DFT results

We ran transition-state theory on r2SCAN+rVV10 on the reaction Mo(CO)6 → Mo(CO)5* + CO* at a full inhibitor layer of CF3COOH (bound by CF3COOH → C2OF3* + O* + ½ H2; 3.4 per nm²) on bare W(110) (1.48 nm² cell, gas at 10 Pa) (remark: not checked against measurements; a higher saddle may lie on the way; the inhibitors move aside, over an unknown barrier; the product can fall back, so it assumes a further step that takes 1 s; with estimated vibrations) and found that its log₁₀ of the net reaction rate per surface site (s⁻¹) at 150 °C, side reactions ignored is -5.1, its log₁₀ of the net reaction rate per surface site (s⁻¹) at 250 °C, side reactions ignored is -7.1 and its log₁₀ of the net reaction rate per surface site (s⁻¹) at 350 °C, side reactions ignored is -8.4. We ran transition-state theory on r2SCAN+rVV10 on the reaction O-H* + MoO2Br2 → O-MoO2Br* + HBr at a full inhibitor layer of acetic acid (bound by AcOH + OH* → C2H3O2* + H2O; 3.4 per nm²) on amorphous SiO$_2$ with 4.1 OH per 100 Å² of surface (1.45 nm² periodic slab, gas held at 10 Pa) (remark: not checked against measurements; one patch of a glass that a learned potential made; the slab has a lower form; with estimated vibrations) and found that its log₁₀ of the net reaction rate per surface site (s⁻¹) at 250 °C, side reactions ignored is -6.8, its log₁₀ of the net reaction rate per surface site (s⁻¹) at 400 °C, side reactions ignored is -5.5 and its log₁₀ of the net reaction rate per surface site (s⁻¹) at 550 °C, side reactions ignored is -4.6. When the reaction [C2H3O2]* + MoCl5 → Cl* + [C2H3O2]MoCl4* at a full inhibitor layer of acetic acid (bound by AcOH + OH* → C2H3O2* + H2O; 5.4 per nm²) on amorphous Al$_2$O$_3$ with 7.2 OH per 100 Å² of surface (1.11 nm² periodic slab, gas held at 10 Pa) is calculated with transition-state theory on rev-vdW-DF2//r2SCAN+rVV10 (remark: not checked against measurements; an unconfirmed saddle; one patch of a glass that a learned potential made; other bonds change too; the product can fall back, so it assumes a further step that takes 1 s; the reference layer relaxed to a lower form; the slab has a lower form; with estimated vibrations), the log₁₀ of the net reaction rate per surface site (s⁻¹) at 250 °C, side reactions ignored is -16.5, the log₁₀ of the net reaction rate per surface site (s⁻¹) at 400 °C, side reactions ignored is -16.3 and the log₁₀ of the net reaction rate per surface site (s⁻¹) at 550 °C, side reactions ignored is -16.2. When the reaction O-H* + Hf(NEtMe)4 → O-Hf(NEtMe)3* + HNEtMe (Hf(NEtMe)4 = tetrakis(ethylmethylamido)hafnium) at a full inhibitor layer of bis(dimethylamino)dimethylsilane (bound by SiMe2(NMe2)2 + H* → SiC4H12N* + C2H7N; 1.7 per nm²), less one molecule per cell, on amorphous HfO2 with 6.7 OH per nm² (1.19 nm² cell, gas at 10 Pa) is calculated with transition-state theory on r2SCAN+rVV10 (remark: not checked against measurements; crowded by its periodic images; one patch of a glass that a learned potential made; other bonds change too; with estimated vibrations), the log₁₀ of the net reaction rate per surface site (s⁻¹) at 150 °C, side reactions ignored is 4.1, the log₁₀ of the net reaction rate per surface site (s⁻¹) at 250 °C, side reactions ignored is 4.1 and the log₁₀ of the net reaction rate per surface site (s⁻¹) at 350 °C, side reactions ignored is 3.9.